According to r2SCAN+rVV10, In2GeSe (I-42d, no. 122) has an area fraction of {001} facets in the Wulff shape of 1 %.
According to r2SCAN+rVV10, In4AsSe3 (I4/mmm, no. 139) has an area fraction of {001} facets in the Wulff shape of 8.1 %.
According to r2SCAN, n = 2 Ruddlesden–Popper Sr3Ti2O7 has an area fraction of {001} facets in the Wulff shape of 40.4 %.
At the r2SCAN level, Sc4Ga2O (I4/mmm) shows an area fraction of {001} facets in the Wulff shape of 30.2 %.